DFT results

MgNbPBr in Pmm2; PBEsol; density of states within about 0.2 eV of the Fermi level 0.640 states/eV per atom; mean Fermi velocity 3.482 10⁵ m/s
InNiO₃ in P4mm; PET-OMat-S (machine-learned potential) (remark: not the ground state; without LO-TO splitting); top optical phonon 672 cm⁻¹
Ni₃FeSi₄ in R3; MACE-MPA-0 (machine-learned potential); elastic constant C44 97.56 GPa; Poisson's ratio (Hill average) 0.304; longitudinal speed of sound in a polycrystal 7.096 km/s; transverse speed of sound in a polycrystal 3.763 km/s; elastic Debye temperature 564.0 K
MgGeO₂ in Cm; LDA (remark: doubtful: it includes the strain energy of another functional's geometry); energy of formation -2.03 eV per atom
Sn₄Hg₂Se₃Te₃ in P2/m, 4 GPa; HSE06; calculated band gap 0.00 eV
TaSi₃C₄ in Cm, (100) plane strained biaxially by +1.5%; PBE; density of states within about 0.2 eV of the Fermi level 0.194 states/eV per atom; energy relative to the unstrained cell 4.192 meV/atom; mean in-plane stress, positive in tension 5.071 GPa
sodium hydride (NaH) in Fm-3m, (001) plane strained biaxially by -0.75%; HSE06@PBE; calculated smallest direct gap 5.839 eV
Ge₃Si₃N₈ in Imm2, (001) plane strained biaxially by +1.5%; LDA; lowest optical phonon at the zone centre (negative if imaginary) 180.6 cm⁻¹; mean electronic relative permittivity 6.012; long-wavelength refractive index (mean over directions) 2.452
tin nitride (Sn₃N₄) in P31c; PBE+D3 (remark: doubtful: it includes the strain energy of another functional's geometry); energy of formation 0.27 eV per atom
Sr₂AsVO₆ in P4/mmm; MACE-MPA-0 (machine-learned potential) (remark: without LO-TO splitting); top optical phonon 434 cm⁻¹
NbPF in P-6m2; LDA (remark: doubtful: it includes the strain energy of another functional's geometry); energy of formation -1.15 eV per atom
Ga3AsP2O12 in C2; r2SCAN (remark: doubtful); hole mass (harmonic mean over directions) 3.551 m_e
KNa₂AsO₄ in I-42m, using the KAg₂AsO₄ cell parameters; HSE06; calculated band gap 5.37 eV
Os2FeSn in Fm-3m; PBEsol (remark: without LO-TO splitting); top optical phonon 216 cm⁻¹
GeBi₂Te₄, sheet, both in-plane lattice constants changed by +1.5%; PBEsol (remark: doubtful); electron affinity 5.24 eV
HfZr in P-6m2, at 1.5 GPa; r²SCAN+SOC; calculated band gap 0.00 eV